First-principles data

Calculations on a neutral Zr-on-Ta antisite in ZrTaNb2 (P4/mmm) (32-atom cell, from the pure elements) with r2SCAN+D3(BJ) yield a formation energy E_f of 0.3 eV.

Calculations on a neutral vacant calcium site (Va(Ca)) in SrCaAuSi3 (Fmmm) (24-atom cell, μ_i = μ_i(pure element)) with rev-vdW-DF2 (remark: doubtful: it includes the strain energy of another functional's geometry) yield a formation energy E_f of 3.4 eV.

With mBEEF, we obtain for a neutral Mg vacancy in RbNaMg2Bi2 (P4mm) (24-atom cell, from the pure elements) (remark: doubtful: it includes the strain energy of another functional's geometry) a formation energy E_f of 1.9 eV.

Calculations on a neutral aluminum self-interstitial (Al(i)) in ordered In0.2Al0.8N (Imm2) (50-atom cell, μ_i = μ_i(pure element)) with PBEsol yield a formation energy E_f of 4.8 eV.

With HSE06, we obtain for a neutral iron antisite on the scandium site (Fe(Sc)) in ScFe2SnO6 (R3) (40-atom cell, μ_i = μ_i(pure element)) (remark: doubtful: it includes the strain energy of another functional's geometry) a formation energy E_f of 5.2 eV.

Calculations on the neutral oxygen interstitial (O(i)) in ordered In0.875Al0.125N (P3m1) (48-atom cell, μ_i = μ_i(pure element)) with PBEsol yield a formation energy E_f of -1.1 eV.

With HSE06, we obtain for a neutral vacant indium site (Va(In)) (site 2 of 5) in In5GaAs2Sb4 (Pm) (24-atom cell, μ_i = μ_i(pure element)) (remark: doubtful: it includes the strain energy of another functional's geometry) a formation energy E_f of 0.5 eV.

Calculations on a neutral vacant tellurium site (Va(Te)) (site 2 of 7) in Cd3Zn4Te7 (P1) (42-atom cell, μ_i = μ_i(pure element)) with PBEsol yield a formation energy E_f of 2.6 eV.

Calculations on a neutral vacant silicon site (Va(Si)) (next to 5 Hf, 1 Mo and 3 Ta) in Hf2TaMoSi2 (Pmn2_1) (24-atom cell, μ_i = μ_i(pure element)) with HSE06 (remark: doubtful: it includes the strain energy of another functional's geometry) yield a formation energy E_f of 4.6 eV.

Calculations on a neutral vacant indium site (Va(In)) (site 2 of 3) in PdIn6 (P4/mmm) (Pd-rich case, periodic cell with 28 atoms) with PET-MAD-S 1.6 (machine-learned potential) yield a formation energy E_f of 0.1 eV.

With LAK, we obtain for a neutral vacant magnesium site (Va(Mg)) (12-fold site) in CaMg8Al4 (C2/m) (26-atom cell, μ_i = μ_i(pure element)) (remark: doubtful: it includes the strain energy of another functional's geometry) a formation energy E_f of 1.0 eV.

Calculations on the neutral oxygen interstitial (O(i)) in CsRbPdSe2 (Imm2) (35-atom cell, μ_i = μ_i(pure element)) with MACE-MPA-0 (machine-learned potential) yield a formation energy E_f of -1.3 eV.

Calculations on a neutral Co-on-Ga antisite in Sc4Co3Ga (P4/mmm) (32-atom cell, from the pure elements) with PET-OMat-S (machine-learned potential) yield a formation energy E_f of 0.8 eV.

With r2SCAN+rVV10, we obtain for a neutral Cr-on-Ga antisite in NbCr4Ga (F-43m) (24-atom cell, from the pure elements) a formation energy E_f of 1.0 eV.

With PET-OMat-S (machine-learned potential), we obtain for a neutral tungsten antisite on the titanium site (W(Ti)) (12-fold site) in Ti4WIn3 (P4/mmm) (32-atom cell, μ_i = μ_i(pure element)) a formation energy E_f of 2.0 eV.

With r²SCAN, we obtain for a neutral aluminum antisite on the gallium site (Al(Ga)) in GaAl5Sb6 (Pmm2) (48-atom cell, μ_i = μ_i(pure element)) a formation energy E_f of -0.1 eV.

Calculations on a neutral vacant oxygen site (Va(O)) (site 4 of 6) in ordered Mg1.5Cd0.5SnO3 (Pm) (24-atom cell, μ_i = μ_i(pure element)) with r2SCAN+D3(BJ) yield a formation energy E_f of 5.2 eV.

Calculations on a neutral vacant magnesium site (Va(Mg)) (site 1 of 2) in ordered Mg0.4Hg0.2Zn0.4S (Cm) (30-atom cell, μ_i = μ_i(pure element)) with r²SCAN (remark: doubtful: it includes the strain energy of another functional's geometry) yield a formation energy E_f of 5.9 eV.

Calculations on a neutral chromium antisite on the nitrogen site (Cr(N)) in Cr3N (P312) (N-rich case, periodic cell with 24 atoms) with HSE06 (remark: doubtful: it includes the strain energy of another functional's geometry) yield a formation energy E_f of 4.2 eV.

With PBEsol, we obtain for a neutral vacant potassium site (Va(K)) in RbKAgP (P2_1/m) (32-atom cell, μ_i = μ_i(pure element)) a formation energy E_f of 1.4 eV.

With PET-MAD-S 1.6 (machine-learned potential), we obtain for a neutral vacant scandium site (Va(Sc)) in full-Heusler ScPd2Pb (32-atom cell, μ_i = μ_i(pure element)) a formation energy E_f of 2.8 eV.

With optB88-vdW, we obtain for a neutral arsenic antisite on the phosphorus site (As(P)) (site 2 of 2) in GaAl6P4As3 (Imm2) (28-atom cell, μ_i = μ_i(pure element)) (remark: doubtful: it includes the strain energy of another functional's geometry) a formation energy E_f of 0.4 eV.

With PET-MAD-S 1.6 (machine-learned potential), we obtain for a neutral Pt vacancy (site 2 of 2) in TiPt3Se8 (P-3m1) (36-atom cell, from the pure elements) (remark: doubtful: it includes the strain energy of another functional's geometry) a formation energy E_f of 3.6 eV.

Calculations on a neutral Pb vacancy (next to 2 Se and 4 Te) in Pb3Sn3SeTe5 (P2/m) (24-atom cell, from the pure elements) with PET-OMAD-S (machine-learned potential) yield a formation energy E_f of 1.1 eV.

With optB88-vdW, we obtain for a neutral Si vacancy (next to 1 Si and 3 Sn) in Sn5Ge3Si4 (P1) (24-atom cell, from the pure elements) (remark: doubtful: it includes the strain energy of another functional's geometry) a formation energy E_f of 0.6 eV.

Calculations on a neutral V interstitial in SrVZnF6 (P312) (27-atom cell, from the pure elements) with r²SCAN yield a formation energy E_f of 2.2 eV.

Calculations on a neutral vacant aluminum site (Va(Al)) (next to 1 P and 3 Sb) in ordered AlP0.2Sb0.8 (I-4) (40-atom cell, μ_i = μ_i(pure element)) with PBEsol (remark: doubtful) yield a formation energy E_f of 2.8 eV.

Calculations on a neutral Te vacancy (site 3 of 3) in Pb2Cd6Se5Te3 (P1) (32-atom cell, from the pure elements) with PBEsol yield a formation energy E_f of 2.0 eV.

With r²SCAN, we obtain for a neutral vacant zirconium site (Va(Zr)) (site 3 of 3) in ordered Hf1.5Zr1.5CN2 (P3m1) (36-atom cell, μ_i = μ_i(pure element)) a formation energy E_f of 4.8 eV.

With r²SCAN, we obtain for a neutral vacant rhodium site (Va(Rh)) in Ta3V3Rh2 (R32) (32-atom cell, μ_i = μ_i(pure element)) a formation energy E_f of 5.1 eV.

With r2SCAN+D3(BJ), we obtain for a neutral silver antisite on the magnesium site (Ag(Mg)) in Mg3Y3AuAgCu (P3) (27-atom cell, μ_i = μ_i(pure element)) a formation energy E_f of 0.0 eV.

With PBEsol, we obtain for a neutral vacant antimony site (Va(Sb)) (site 2 of 6) in ordered In0.25Ga0.25Al0.5Sb (Amm2) (32-atom cell, μ_i = μ_i(pure element)) a formation energy E_f of 2.7 eV.